Crystal, Space group, System, Functional, Cell spin magnetic moment [μ_B], Highest spin magnetic moment among all atomic sites [μ_B]
rock-salt MgSe, Fm3̄m, "point defect Si_Se, sublattice concentration 1/27", MS-B86bl, 2, 0.416